crystal	case	theory	entropy at 298 K and 1 bar relative to the separated reactants [J/(mol K)]	total Hirshfeld charge on the first reactant's atoms [e]
product complex for the gas-phase ligand-exchange reaction AlF3 + SiH2I2 → AlF2I + SiH2FI	singlet	ωB97X-D3(BJ)	-144.4	-0.16
reactant complex of the gas-phase protolysis Rh(acac)3 + HCl → Rh(acac)2Cl + Hacac	singlet; Hacac: acetylacetone (enol), acac: acetylacetonate	ωB97X-D3(BJ)	-121.5	0.08